First-principles data

LaCdPS (space group R-3m) by PBEsol -> Debye temperature from elastic constants 262.2 K
orthorhombic niobium monoselenide (space group Cmcm) by r2SCAN -> Debye temperature from elastic constants 405.9 K
triclinic CuNaI6 (space group P-1), lattice fixed to that of NaAuI6 by r2SCAN -> Debye temperature from elastic constants 85.07 K
orthorhombic ordered In0.6Al0.4Sb0.4As0.6 (space group Imm2) by PET-MAD-S 1.6+D3(BJ) (machine-learned potential) -> Debye temperature from elastic constants 252.4 K
Lu2C (space group R-3m) by r2SCAN -> Debye temperature from elastic constants 257.9 K
Y2CrRu2 (space group Immm) by r2SCAN -> Debye temperature from elastic constants 277.7 K
orthorhombic Hf4C3S (space group Cmmm) by PBEsol -> Debye temperature from elastic constants 498.1 K
hexagonal molybdenum monocarbide (space group P63/mmc), lattice fixed to that of MoN by r2SCAN -> Debye temperature from elastic constants 798.8 K [expt.: unstrained MoC (phase not stated): Debye temperature = 620 K]